Task: estimate the DD-PBE0 on HSE06 geometries result for the Li_Zn–Ag_Zn center in wurtzite ZnO in No. 186 (charge 0, spin 1, about Cs symmetry, nucleus: Zn with 4 O at 1.95 to 2.01 Å, 3.26 Å from the atom with the most spin) (remark: the isotropic part lacks core polarization).
Answer: isotropic hyperfine coupling constant of ⁶⁷Zn -5.19 MHz and axial component (A∥ − A_iso)/2 of the ⁶⁷Zn hyperfine tensor 0.60 MHz